Calculated properties

We ran LDA on CrFe4Rh [F-43m] (remark: doubtful) and found that its density of electronic states g(E) within roughly 0.4 eV on either side of the Fermi level is 1.113 states/eV per atom, its spin polarization P close to the Fermi level is 12.18 % and its largest atomic spin magnetic moment is 1.687 μB.